Calculated properties

When a defect pair of an O-site vacancy and a Li-for-Ga substitution in β-Ga$_{2}$O$_{3}$ (Ga site with 6 O neighbours at a mean 2.00 Å and O site with 3 Ga neighbours at a mean 1.87 Å, magnetic moment 1 μ_B at q = -1 and 0 μ_B at q = -2, metastable configuration at q = -1) is calculated with HISS (remark: one charge is never the lowest (negative U)), the total mass-weighted distortion ΔQ (-1/-2) is 3.45 amu^½ Å and the max. atomic displacement, -1/-2 is 0.26 Å.
We ran HSE06 hybrid DFT on a defect pair of an O-site vacancy and a Hf-site vacancy in baddeleyite-type HfO$_{2}$ (3-coordinate O site, mean O–Hf bond length 2.08 Å, spin-only moments 0 μB (charge -2) and 1 μB (charge -3), charge -3 in a higher-lying local minimum) and found that its total mass-weighted distortion ΔQ (-2/-3) is 3.89 amu^½ Å and its max. atomic displacement, -2/-3 is 0.36 Å.